First-principles data

| crystal | space group | system | theory | remark | result | lab value |
|---|---|---|---|---|---|---|
| tetragonal ordered MgS$_{0.5}$Se$_{0.5}$ | P4/mmm | - | WC | - | hole mass (harmonic mean over directions) 0.409 m_e | - |
| monoclinic AgH$_{4}$GaO$_{4}$ | P2/m | - | GGA-PBE | - | hole mass (harmonic mean over directions) 2.583 m_e | - |
| Pb2GaTaN4 | P4mm | - | GGA-PBEsol | doubtful | hole mass (harmonic mean over directions) 0.752 m_e | - |
| orthorhombic Si$_{2}$GeO$_{6}$ | C222 | (001)-plane biaxial strain: -2% | PBE+D3(BJ) | doubtful | hole mass (harmonic mean over directions) 2.350 m_e | - |
| trigonal Sc$_{5}$BN$_{6}$ | P3m1 | - | GGA-PBEsol | doubtful | hole mass (harmonic mean over directions) 2.779 m_e | - |
| monoclinic HfPtS$_{4}$ | P2/m | ε_[001] = -1.5%, uniaxial | DFT-LDA | - | hole mass (harmonic mean over directions) 0.508 m_e; energy relative to the unstrained cell 1.356 meV/atom; uniaxial stress, positive in tension -1.428 GPa | - |
| NaAuRe2O8 | I-4 | - | r²SCAN | - | hole mass (harmonic mean over directions) 4.737 m_e | - |
| orthorhombic ordered W$_{0.25}$Mo$_{0.75}$S$_{2}$ | Pmm2 | - | GFN1-xTB (tight binding) | doubtful: it relaxed to a cell whose proportions differ from the given one's by over 8% | hole mass (harmonic mean over directions) 0.942 m_e; shear modulus (Hill average) 27.97 GPa; Young's modulus (Hill average) 71.92 GPa; Poisson's ratio (Hill average) 0.285 | - |
| monoclinic zirconium dioxide | P2$_{1}$/c | (001)-plane biaxial strain: -2% | GGA-PBE | doubtful | hole mass (harmonic mean over directions) 3.073 m_e | - |
| tetragonal Rb$_{2}$SiBrI$_{5}$ | I4mm | - | r²SCAN | doubtful | hole mass (harmonic mean over directions) 0.861 m_e | - |
| trigonal cadmium sulphide | P3m1 | (0001)-plane biaxial strain: +3% | GGA-PBEsol | - | hole mass (harmonic mean over directions) 0.326 m_e; energy relative to the unstrained cell 12.81 meV/atom; mean in-plane stress, positive in tension 2.878 GPa | unstrained CdS (phase not stated): hole mass = 0.81 m_e (1.7 K, cyclotron resonance) |
| beta-quartz silica | - | at p = 5 GPa | DFT-LDA | doubtful | hole mass (harmonic mean over directions) 2.187 m_e | - |
| tetragonal scandium tantalate | P$\bar{4}$m2 | at p = 2.5 GPa | LAK | - | hole mass (harmonic mean over directions) 1.181 m_e | - |
| orthorhombic Bi$_{2}$FeAlO$_{6}$ | Pmm2 | - | DFT-LDA | not the ground state; doubtful | hole mass (harmonic mean over directions) 5.785 m_e | - |
| Hf2ZrTiO8 | Pm | -1.2% uniaxial strain along [001] | GGA-PBEsol | doubtful | hole mass (harmonic mean over directions) 1.395 m_e | - |
| Al4P3As | I-42m | +1% biaxial strain in the (001) plane | WC | - | hole mass (harmonic mean over directions) 0.325 m_e | - |